Formula; Theory; 298 K reaction enthalpy [kJ mol⁻¹]
the gas-phase reaction SiMe2(NMe2)2 + H2O → SiMe(NMe2)2(OH) + CH4; CCSD(T)//PBE0-D3(BJ); -116.4